When Be2Zn3SeSTe3 (space group Pm) is calculated with PBE, the average distance between each Se atom and its closest neighbour is 2.205 Å and the average distance between each S atom and its closest neighbour is 2.096 Å.
When ordered Cs0.5K1.5Se3 (space group Cm) is calculated with PBEsol, the average distance between each Se atom and its closest neighbour is 2.411 Å.